| crystal | space group | method | remark | result |
|---|---|---|---|---|
| Ca(BF₄)₂ (calcium tetrafluoroborate) | I4₁/acd, #142 | r2SCAN | - | lattice mismatch strain on Ge(001) (best symmetry-preserving match) 5.2 %; minimum coincidence cell area A_min on Ge(001) (misfit ≤ 2%) 145 Å²; in-plane strain for the best simple symmetry-conserving match to the germanium (001) substrate 5.2 %; ε_misfit on Ge(001) (best simple lattice match) 5.2 % |
| Al₀.₄₃₇₅In₀.₅₆₂₅As–Ga₀.₆₈₇₅In₀.₃₁₂₅Sb heterointerface, coherently strained to (001)-oriented AlAs₀.₂₅Sb₀.₇₅ | - | HSE06 with spin–orbit coupling | - | ΔEc (Ga0.6875In0.3125Sb relative to Al0.4375In0.5625As) 0.304 eV; ΔEv (Al0.4375In0.5625As relative to Ga0.6875In0.3125Sb) -0.952 eV; calculated band gap of Al0.4375In0.5625As 1.03 eV; calculated band gap of Ga0.6875In0.3125Sb 0.383 eV |
| SnS2 on GaS | - | r2SCAN+rVV10 with HSE06 band edges | this method failed a lab check: barrier for holes | ΔEv (GaS relative to SnS₂) 0.569 eV |
| W(110) on CaF2(110) (fluorite structure) | - | r2SCAN+rVV10 | this method failed a lab check: a work of adhesion's change between two substrates | work of separation W_sep 0.730 J/m2; W_adh (upper limit 2 × metal surface energy) 0.726 J/m2; contact angle θ 145 deg |